{"compound": "C4MoTi2V", "space_group": "R3m, No. 160", "method": "MACE-MPA-0 (machine-learned potential)", "lowest Γ-point phonon frequency excluding acoustic modes (imaginary reported as negative) [cm-1]": 105.2}
{"compound": "Fe2GeMn", "space_group": "Fm-3m, No. 225", "system": "(110) surface, 4.0 Å thick film", "method": "SevenNet-l3i5 (machine-learned potential)", "surface energy γ [J/m²]": 1.57}
{"compound": "AlFe3Y2", "space_group": "R-3m, No. 166", "system": "neutral vacant Y site (Va_Y), supercell of 24 atoms", "method": "HSE", "electronic DOS in a window of about ±0.4 eV centered on the Fermi energy [states/eV per atom]": 0.601, "electron spin polarization in an energy window around EF [%]": -30.26, "maximum site-projected spin moment [μ_B]": 3.071}
{"compound": "GaIrLaY", "space_group": "Amm2, No. 38", "system": "(010) surface, 6.2 Å thick film", "method": "r²SCAN", "average nearest-neighbor distance ⟨dNN⟩ [Å]": 2.673, "slab thickness between the outermost nuclei [Å]": 4.649, "minimum distance between any two atoms [Å]": 2.513}
{"compound": "FeGeRuTi", "space_group": "F-43m, No. 216", "method": "HSE", "calculated bandgap [eV]": 1.34}
{"compound": "Cd7Se6Te", "space_group": "R3m, No. 160", "system": "neutral vacant Cd site (Va_Cd) (site 7 of 7), supercell of 42 atoms", "method": "HSE", "remark": "doubtful", "calculated widest gap in the density of states around EF [eV]": 1.048}
{"compound": "AuCuNi3Sn2", "space_group": "Cm", "system": "(010) surface, 9.8 Å film", "method": "PET-OMat-S (machine-learned potential)", "surface energy γ [J/m²]": 1.05}
{"compound": "In2Zn4Zr3", "space_group": "C2/m, No. 12", "system": "(010) surface, 4.4 Å thick film", "method": "HSE", "electron work function [eV]": 4.26}